NbSe₂Br₂ (space group C2/m), +3.6% biaxial strain in the (001) plane
functional: PBE+D3(BJ)
longest Br–neighbour distance in the first coordination sphere: 2.813 Å
lattice strain perpendicular to the (001) planes: -1.859 %

Mg₃SSeTe (space group P3m1)
functional: r²SCAN
electron effective mass m*: 0.25 m0